Calculated properties

Within r2SCAN-D4/SMD//B3LYP-D4, the aqueous reaction HF + SiH(OH)2(SiH3) → SiHF(OH)2 + SiH4 (undissociated molecules at 1 mol/L in pure water, no explicit solvent) (remark: checked against only a few measurements; the continuum hydrates HF too weakly) is found to have a Gibbs free energy of reaction at 25 °C of -164.7 kJ/mol.
Within DLPNO-CCSD(T)/CBS//B3LYP-D4 plus ωB97M-V/SMD solvation, the aqueous reaction NH2OH + In(OH)2(OIn(OH)2(H2O))(H2O) → In(OH)2(ONH2)(H2O) + In(OH)3(H2O) (undissociated molecules at 1 mol/L in pure water, no explicit solvent) (remark: checked against only a few measurements) is found to have a Gibbs free energy of reaction at 25 °C of 19.2 kJ/mol.
Within DLPNO-CCSD(T)/CBS//B3LYP-D4 plus ωB97M-V/SMD solvation, the solution-phase reaction H2O + Sc(OH)2(OScF(OH)(H2O))(H2O) → ScF(OH)2(H2O) + Sc(OH)3(H2O) (H2O solvent) (1 M in pure H2O, no dissociation, no explicit solvent waters) (remark: checked against only a few measurements) is found to have a Gibbs free energy of reaction at 25 °C of 39.9 kJ/mol.
Within DLPNO-CCSD(T)/CBS//B3LYP-D4 plus ωB97M-V/SMD solvation, the aqueous-phase reaction between SiF(OH)2(CH3) and H2O forming CH4 and SiF(OH)3 (1 M in pure H2O, no dissociation, no explicit solvent waters) (remark: checked against only a few measurements) is found to have a Gibbs free energy of reaction at 25 °C of -96.0 kJ/mol.
the aqueous reaction Si(OH)3(NHBH2) + H3PO4 → BH2(NH2) + Si(OH)3(OP(O)(OH)2) (undissociated molecules at 1 mol/L in pure water, no explicit solvent) was studied in LC-ωPBE-D3(BJ)/SMD//B3LYP-D4 (remark: checked against only a few measurements), where its Gibbs free energy of reaction at 25 °C equals -50.1 kJ/mol.
Within ωB97M-V/SMD//B3LYP-D4, the aqueous reaction H2O + H16GeSi9 (SMILES [SiH2]1[SiH]2[SiH2][SiH]3[SiH2][SiH]1[SiH2][SiH]([SiH2]2)[GeH2]3) → H18GeOSi9 (SMILES O[SiH]1[SiH2][SiH]2[SiH2][SiH]([GeH3])[SiH2][SiH]([SiH2]1)[SiH2]2) (1 M in pure H2O, no dissociation, no explicit solvent waters) (remark: checked against only a few measurements) is found to have a Gibbs free energy of reaction at 25 °C of -10.4 kJ/mol and an electronic energy of reaction of -27.6 kJ/mol.
the reaction of Ge(OH)3(NHGe(OH)3) with H2O2 in water to yield Ge(OH)3(OOH) and Ge(OH)3(NH2) (1 M in pure H2O, no dissociation, no explicit solvent waters) was studied in LC-ωPBE-D3(BJ)/SMD//B3LYP-D4 (remark: checked against only a few measurements), where its Gibbs free energy of reaction at 25 °C equals 4.2 kJ/mol.
the aqueous reaction H2O + Sn(OH)3(OSi(OH)3) → Si(OH)4 + Sn(OH)4 (undissociated molecules at 1 mol/L in pure water, no explicit solvent) was studied in ωB97M-V/SMD//B3LYP-D4 (remark: checked against only a few measurements), where its Gibbs free energy of reaction at 25 °C equals -6.4 kJ/mol and its electronic energy of reaction equals 20.4 kJ/mol.
Within ωB97M-V/SMD//B3LYP-D4, the aqueous-phase reaction between H2O and GeH(GeH3)3 forming GeH4 and GeH(OH)(GeH3)2 (1 M in pure H2O, no dissociation, no explicit solvent waters) (remark: checked against only a few measurements) is found to have a Gibbs free energy of reaction at 25 °C of 14.8 kJ/mol and an electronic energy of reaction of 35.4 kJ/mol.
the aqueous-phase reaction between HF and Si(NH2)3(OSiF3) forming SiF4 and Si(OH)(NH2)3 (1 M in pure H2O, no dissociation, no explicit solvent waters) was studied in DLPNO-CCSD(T)/CBS//B3LYP-D4 plus ωB97M-V/SMD solvation (remark: checked against only a few measurements; the continuum hydrates HF too weakly), where its Gibbs free energy of reaction at 25 °C equals -3.9 kJ/mol.
Within PBE0-D3(BJ)/SMD//B3LYP-D4, the aqueous-phase reaction between NH3 and Si(OH)3(OSiF3) forming SiF3(NH2) and Si(OH)4 (1 M in pure H2O, no dissociation, no explicit solvent waters) (remark: checked against only a few measurements) is found to have a Gibbs free energy of reaction at 25 °C of 29.0 kJ/mol.
Within DLPNO-CCSD(T)/CBS//B3LYP-D4 plus ωB97M-V/SMD solvation, the aqueous-phase reaction between H2O and SiF2(OH)(SiH3) forming SiF2(OH)2 and SiH4 (1 M in pure H2O, no dissociation, no explicit solvent waters) (remark: checked against only a few measurements) is found to have a Gibbs free energy of reaction at 25 °C of -122.3 kJ/mol.
Within ωB97M-V/C-PCM//B3LYP-D4, the aqueous reaction Si(OH)3(C≡CH) + H2O → C2H2 + Si(OH)4 (undissociated molecules at 1 mol/L in pure water, no explicit solvent) (remark: checked against only a few measurements) is found to have a Gibbs free energy of reaction at 25 °C of -72.9 kJ/mol.
Within PBE0-D3(BJ)/SMD//B3LYP-D4, the reaction of Ta(O)(OH)2(NHTa(O)(OH)2) with H2O in water to yield Ta(O)(OH)2(NH2) and Ta(O)(OH)3 (1 M in pure H2O, no dissociation, no explicit solvent waters) (remark: checked against only a few measurements) is found to have a Gibbs free energy of reaction at 25 °C of -42.7 kJ/mol.
Within r2SCAN-D4/SMD//B3LYP-D4, the aqueous-phase reaction between NH3 and Si(OH)3(OSiH3) forming Si(OH)3(NH2) and SiH3(OH) (1 M in pure H2O, no dissociation, no explicit solvent waters) (remark: checked against only a few measurements) is found to have a Gibbs free energy of reaction at 25 °C of 51.2 kJ/mol.
Within LC-ωPBE-D3(BJ)/SMD//B3LYP-D4, the aqueous-phase reaction between Si(NH2)3(CH2SiH3) and H2O forming SiH3(CH3) and Si(OH)(NH2)3 (1 M in pure H2O, no dissociation, no explicit solvent waters) (remark: checked against only a few measurements) is found to have a Gibbs free energy of reaction at 25 °C of -95.4 kJ/mol.
the solution-phase reaction HCl + Ga(OH)2(NHGa(OH)2(H2O))(H2O) → Ga(OH)2(NH2)(H2O) + GaCl(OH)2(H2O) (H2O solvent) (1 M in pure H2O, no dissociation, no explicit solvent waters) was studied in ωB97M-V/C-PCM//B3LYP-D4 (remark: checked against only a few measurements), where its Gibbs free energy of reaction at 25 °C equals -66.6 kJ/mol.
the aqueous-phase reaction between NH3 and SiF2(OH)(OSiH3) forming SiF2(OH)(NH2) and SiH3(OH) (1 M in pure H2O, no dissociation, no explicit solvent waters) was studied in r2SCAN-D4/SMD//B3LYP-D4 (remark: checked against only a few measurements), where its Gibbs free energy of reaction at 25 °C equals 40.1 kJ/mol.
the aqueous-phase reaction between HF and Si(SiH3)4 forming SiF(SiH3)3 and SiH4 (1 M in pure H2O, no dissociation, no explicit solvent waters) was studied in ωB97M-V/SMD//B3LYP-D4 (remark: checked against only a few measurements; the continuum hydrates HF too weakly), where its Gibbs free energy of reaction at 25 °C equals -78.7 kJ/mol and its electronic energy of reaction equals -68.6 kJ/mol.
the aqueous reaction HOCl + Si(OH)(SiH3)3 → HCl + Si(OH)(SiH3)2(OSiH3) (undissociated molecules at 1 mol/L in pure water, no explicit solvent) was studied in ωB97M-V/SMD//B3LYP-D4 (remark: checked against only a few measurements), where its Gibbs free energy of reaction at 25 °C equals -432.4 kJ/mol and its electronic energy of reaction equals -437.7 kJ/mol.
Within DLPNO-CCSD(T)/CBS//B3LYP-D4 plus ωB97M-V/SMD solvation, the aqueous reaction HF + H7F2N3Si3 (SMILES F[Si]1(F)N[SiH2]N[SiH2]N1) → SiF3(NHSiH2NHSiH2NH2) (1 M in pure H2O, no dissociation, no explicit solvent waters) (remark: checked against only a few measurements; the continuum hydrates HF too weakly) is found to have a Gibbs free energy of reaction at 25 °C of -40.2 kJ/mol.
Within r2SCAN-D4/SMD//B3LYP-D4, the aqueous reaction H2O + SiH(OH)(SiH3)(SnH3) → Si(OH)2(SiH3)(SnH3) + H2 (undissociated molecules at 1 mol/L in pure water, no explicit solvent) (remark: checked against only a few measurements) is found to have a Gibbs free energy of reaction at 25 °C of -77.3 kJ/mol.
the aqueous-phase reaction between H2O2 and GeH(GeH3)(SiH3)2 forming H2O and GeH(SiH3)2(OGeH3) (1 M in pure H2O, no dissociation, no explicit solvent waters) was studied in PBE0-D3(BJ)/SMD//B3LYP-D4 (remark: checked against only a few measurements), where its Gibbs free energy of reaction at 25 °C equals -313.9 kJ/mol.
the aqueous reaction Si(OH)2(OSiH3)(C(CH3)3) + HF → SiF(OH)2(C(CH3)3) + SiH3(OH) (undissociated molecules at 1 mol/L in pure water, no explicit solvent) was studied in ωB97M-V/SMD//B3LYP-D4 (remark: checked against only a few measurements; the continuum hydrates HF too weakly), where its Gibbs free energy of reaction at 25 °C equals -33.7 kJ/mol and its electronic energy of reaction equals -25.7 kJ/mol.
Within ωB97M-V/SMD//B3LYP-D4, the aqueous-phase reaction between HF and Si(SiH3)(OSiH3)3 forming SiF(OSiH3)3 and SiH4 (1 M in pure H2O, no dissociation, no explicit solvent waters) (remark: checked against only a few measurements; the continuum hydrates HF too weakly) is found to have a Gibbs free energy of reaction at 25 °C of -157.4 kJ/mol and an electronic energy of reaction of -151.4 kJ/mol.
Within LC-ωPBE-D3(BJ)/SMD//B3LYP-D4, the aqueous-phase reaction between CH3C(O)OOH and SiF2(OH)(SiH3) forming CH3COOH and SiF2(OH)(OSiH3) (1 M in pure H2O, no dissociation, no explicit solvent waters) (remark: checked against only a few measurements) is found to have a Gibbs free energy of reaction at 25 °C of -531.3 kJ/mol.
Within ωB97M-V/SMD//B3LYP-D4, the aqueous reaction CH3C(O)OOH + SiHF3 → CH3COOH + SiF3(OH) (undissociated molecules at 1 mol/L in pure water, no explicit solvent) (remark: checked against only a few measurements) is found to have a Gibbs free energy of reaction at 25 °C of -445.8 kJ/mol and an electronic energy of reaction of -453.1 kJ/mol.
Within DLPNO-CCSD(T)/CBS//B3LYP-D4 plus ωB97M-V/SMD solvation, the aqueous reaction HF + H6F2O4Si4 (SMILES F[Si]1(F)O[SiH2]O[SiH2]O[SiH2]O1) → SiF3(OSiH2OSiH2OSiH2OH) (undissociated molecules at 1 mol/L in pure water, no explicit solvent) (remark: checked against only a few measurements; the continuum hydrates HF too weakly) is found to have a Gibbs free energy of reaction at 25 °C of 12.8 kJ/mol.
H3PO4 + SiH(OH)2(OSiH3) → P(O)(OH)2(OSiH(OH)2) + SiH3(OH) in water (1 M in pure H2O, no dissociation, no explicit solvent waters) was studied in ωB97M-V/SMD//B3LYP-D4 (remark: checked against only a few measurements), where its Gibbs free energy of reaction at 25 °C equals 11.7 kJ/mol and its electronic energy of reaction equals 6.5 kJ/mol.
the aqueous-phase reaction between SiF(SiH3)3 and H2O2 forming HF and Si(OOH)(SiH3)3 (1 M in pure H2O, no dissociation, no explicit solvent waters) was studied in ωB97M-V/C-PCM//B3LYP-D4 (remark: checked against only a few measurements), where its Gibbs free energy of reaction at 25 °C equals 42.1 kJ/mol.
Within PBE0-D3(BJ)/SMD//B3LYP-D4, the aqueous-phase reaction between HCl and GeH(OH)(GeH3)2 forming H2O and GeHCl(GeH3)2 (1 M in pure H2O, no dissociation, no explicit solvent waters) (remark: checked against only a few measurements) is found to have a Gibbs free energy of reaction at 25 °C of -60.9 kJ/mol.
Within LC-ωPBE-D3(BJ)/SMD//B3LYP-D4, the aqueous-phase reaction between H2O and Si(OH)2(NHSiH3)2 forming SiH3(NH2) and Si(OH)3(NHSiH3) (1 M in pure H2O, no dissociation, no explicit solvent waters) (remark: checked against only a few measurements) is found to have a Gibbs free energy of reaction at 25 °C of -30.7 kJ/mol.